DFT results

* In<sub>3</sub>Se<sub>4</sub> (R-3m, No. 166), 2D slab, 2-layer: r2SCAN+D3(BJ) (remark: doubtful) WF 5.1 eV
* V<sub>5</sub>Se<sub>4</sub>(101) slab (I4/m, No. 87), slab thickness = 12.3 Å: OFR2 (remark: doubtful: the cells may differ in a second way, such as a distortion that only some of them made, so their differences needn't come from the stated change) WF 3.9 eV
* Mg<sub>4</sub>Pd<sub>5</sub>Cu(110) slab (P4/mmm, No. 123), slab thickness = 8.9 Å: HSE WF 4.1 eV
* Mn5Ga6 (Immm), (001) surface, 17.7 Å film: HSE12 WF 4.3 eV
* CaAg<sub>2</sub>Ga<sub>2</sub>(100) slab (P4/nmm, No. 129), slab thickness = 8.6 Å: r²SCAN WF 3.9 eV
* Ti<sub>4</sub>IrAu(110) slab (P4/mmm, No. 123), slab thickness = 8.6 Å: vdW-DF-C09 WF 3.7 eV
* PbSnSe<sub>2</sub> (R3m, No. 160), 2D slab, 2-layer: N12 (remark: doubtful) WF 5.0 eV
* Co<sub>2</sub>AgSn<sub>4</sub>(0001) slab (R-3m, No. 166), slab thickness = 9.0 Å: BEEF-vdW WF 4.3 eV
* HfTi<sub>4</sub>N<sub>4</sub>(001) slab (I4/m, No. 87), slab thickness = 8.4 Å: r2SCAN+SOC WF 2.8 eV
* Fe7Ni2, (0001) film, about 7 Å thick ({111} on the underlying cubic axes), with Mn for the outermost Fe: HISS WF 3.3 eV
* BaMgZnGa2 (I-4m2), (100) surface, 9.1 Å film: v2-sregTM WF 3.3 eV
* PtNiO<sub>2</sub>(11-20) slab (R-3m, No. 166), slab thickness = 4.3 Å: HSE (remark: not the ground state; doubtful) WF 4.9 eV